N_O in amorphous In-Zn oxide (In:Zn = 1:3) (O site originally coordinated by Zn (2.02 Å) and three In (2.11, 2.11 and 2.45 Å)) was studied in DFT (r2SCAN) (remark: a learned potential made the glass; not checked against measurements, and a related check on crystals missed; a single hole may be bound too weakly; one site in one model), where its defect correlation energy U_eff equals 0.38 eV.